Simulation summary

According to LDA, Ag2Ga2SSe3 (C2) has a calculated energy gap of 0.43 eV.

According to r2SCAN, MgCd₂Zn₂O₅ (R3m) (remark: without LO-TO splitting) has a highest phonon wavenumber at q = 0 (without LO–TO splitting) of 629 cm^-1.

According to PBEsol+SOC, MoVTe₄ (P-6m2) has a maximum site-projected spin moment of 0.899 μ_B and a largest orbital moment magnitude on any atom of 0.003 μ_B.

According to r2SCAN, LuRhH6 (R-3m) has an effective mass of electrons of 0.50 mₑ.

At the vdW-DF2 level, HgSiF₆ (mercuric hexafluorosilicate) (R-3) shows a volume of 13.3 Å3/atom.

At the r2SCAN level, NbZr₅C₆ (P-3m1) (on the lattice of NbTi5C6) shows a density of states N(E) averaged over approximately E_F ± 0.4 eV of 0.190 states/eV per atom.

At the PBEsol level, Mg₂ZnCdTi₂O₈ (Imm2) shows a calculated smallest direct gap of 2.248 eV.

At the PBEsol level, AgNi₃AuSn (R3m) shows a volume of 14.6 Å3/atom.

At the PBEsol+SOC level, CsCl-type MnPd (+1.8% shear strain between [110] and [001]) (remark: not the ground state) shows a net magnetic moment μ of 2.20 μB/atom.

According to r2SCAN, TiRu₂NiAl₂ (Cmmm) has a density of states N(E) averaged over approximately E_F ± 0.2 eV of 0.211 states/eV per atom.

At the TM level, Si5C3 (Amm2) (at 16 GPa) shows a density of states N(E) averaged over approximately E_F ± 0.2 eV of 0.265 states/eV per atom.

At the r2SCAN level, CSi₅ (P2/m) shows a ΔH_f of 0.26 eV per atom.

At the HISS level, Ag₄BC (P4/mmm) shows a volume of 14.6 Å3/atom.

According to PBEsol, LuTiGe₄ (Amm2) (remark: doubtful: it relaxed to a cell whose proportions differ from the given one's by over 8%) has a lowest zone-center optical phonon frequency (negative if imaginary) of 90.91 cm^-1.

At the r2SCAN level, Li5PS (P4/mmm) shows a calculated energy gap of 1.85 eV.

At the r2SCAN level, TiIr2Zn (P4/mmm) shows a resistivity ρ at 300 K of 10.2 micro-ohm cm.

At the PBEsol level, YCo₂B₂ (Fddd) shows a density of states N(E) averaged over approximately E_F ± 0.2 eV of 0.461 states/eV per atom, a G_VRH of 59.50 GPa, an E_Hill of 161.5 GPa, a Poisson's ratio from the Hill-averaged bulk and shear moduli of 0.357, a longitudinal wave velocity of the polycrystalline aggregate of 6.422 km/s and a S-wave velocity of the polycrystalline material of 3.029 km/s.

According to Stillinger-Weber (force field), Zn₂STe (P3m1) (remark: without LO-TO splitting) has a highest phonon wavenumber at q = 0 (without LO–TO splitting) of 439 cm^-1.

At the HSE06 level, Ca2AlNbO6 (I4/m) (on the lattice of Sr2AlNbO6) shows a calculated smallest direct gap of 4.810 eV.

At the LMBJ level, Al2GaAs3 (R3) shows an effective mass of electrons of 0.16 mₑ.

According to SCAN, PtPdAgZn (Pmmm) has a ΔH_f of -0.27 eV per atom.

According to PBEsol+SOC, Ni₉In₂Sb (P-3m1) has a density of states N(E) averaged over approximately E_F ± 0.4 eV of 1.065 states/eV per atom, a maximum site-projected spin moment of 0.080 μ_B and a largest orbital moment magnitude on any atom of 0.008 μ_B.

At the PBEsol level, MgZn₃S₃Se (Amm2) (-2% biaxial strain in the (001) plane) shows a static dielectric constant ε_0 of 8.6.

At the LDA (VWN) level, TaNbRu₃ (Cmcm) shows a density of states N(E) averaged over approximately E_F ± 0.2 eV of 0.683 states/eV per atom.